Simulation summary

crystal	space group	case	method	result
cubic CuCo6Fe	Fm-3m	(331) face	r²SCAN	surface energy 2.48 J/m²
orthorhombic Al2Fe7Ti2Si	Immm	(011) face	r²SCAN	work function 4.02 eV